With HSE06, we obtain for the (100) facet of orthorhombic potassium titanium fluoride (K₂TiF₅) [Immm] (9.9 Å slab) a surface energy per unit area of 0.4 J m-2.

Calculations on the (100) facet of tetragonal intermetallic Ca₃Ag₂ [P4/mbm] (12.0 Å slab) with HSE06 yield a vacuum work function of 2.9 eV.